compound; symmetry; case; theory; remark; result
ordered Cd0.5Zn0.5Te; P-4m2, #115; substitutional lithium impurity at the zinc site (LiZn), under the most favorable growth conditions for the defect; r2SCAN+rVV10 with HSE06 band edges; -; formation energy with Fermi level in mid gap -0.04 eV
Nb0.75Cr0.25B2; P6/mmm; random alloy; r²SCAN; -; formation energy -0.65 eV per atom
B2 HfPd; -; (100) face, outermost layer Hf, subsurface Pd and, on the other side, outermost layer Pd, subsurface Hf; r²SCAN; -; "mean surface energy 2.00 J/m²; mean tensile surface stress averaged over directions 0.9 N/m"
Mn2CoGe; Imm2, #44; (011) face, outermost layer Mn, subsurface Ge; r²SCAN; -; work function 3.48 eV
ScPtZn; Cmcm, #63; dilute Fe impurity; r²SCAN; "it replaces Zn; with a chemical potential of -0.41 eV for the replaced atom"; heat of solution from its element 0.65 eV
GaSb-I; -; hydrogen–zinc defect pair (H_{i}–Zn_{Ga}); HSE06; -; "binding energy (positive if they attract) (Fermi level at the valence band's top) 0.54 eV; binding energy (positive if they attract) (Fermi level at mid-gap) 0.54 eV; binding energy (positive if they attract) (between neutral defects) 1.29 eV"
β-RbNdMo2O8; -; rubidium-site vacancy (VRb), under the most favorable growth conditions for the defect; r2SCAN with HSE06 band edges; further charges may be stable; formation energy with Fermi level in mid gap 0.81 eV
NdFe4Al8; I4/mmm, #139; (110) face, outermost layer a half layer of NdFe2, subsurface 2 Al; r²SCAN; -; work function 3.26 eV
LaAuOSe; Cmme, #67; (001) face, outermost layer a half layer of Au, subsurface Se, from the bulk band edges; r²SCAN; -; ionization energy 5.63 eV
Zr3NbTe8; R-3m, #166; -; r2SCAN+rVV10; -; "exfoliation energy 19.7 meV/Å²; exfoliation energy 86 meV/atom; exfoliation energy from a better stacking 23.1 meV/Å²; layer states at Fermi level 0.44 per eV per atom; layer work function 4.90 eV"
C4H4N4O2Zn; P21/c, #14; (11-1) face, outermost layer a half layer of O2H2, subsurface N, from the bulk band edges; r2SCAN+rVV10; -; electron affinity 2.40 eV
CuMgZnF6; P42nm; (101) surface, ending in F over Zn, F and F, from the bulk band edges; r²SCAN; -; ionization energy 6.78 eV
Re6Se7I4; R3c, #161; substitutional oxygen impurity at the iodine site (OI), Wyckoff position 6a (0, 0, 0.14); r2SCAN+rVV10 with HSE06 band edges; -; "transition level above valence band (0/-1) 0.58 eV; transition level below conduction band (0/-1) 1.91 eV"
Ti5GeSb2; I4/mcm, #140; (101) face, outermost layer Ti, subsurface Sb; r²SCAN; -; tensile surface stress averaged over directions 1.5 N/m
AlB2-type HfB2; P6/mmm; dilute Te solute; r²SCAN; "it replaces Hf; with a chemical potential of -3.21 eV for the replaced atom"; heat of solution from its element 6.37 eV
SrMgSi; Pnma, #62; magnesium self-interstitial (Mg_{i}); HSE06; further charges may be stable; "transition level above valence band (+2/+1) 0.32 eV; transition level below conduction band (+2/+1) 0.03 eV; transition level above valence band (+1/0) 0.35 eV; transition level below conduction band (+1/0) 0.00 eV"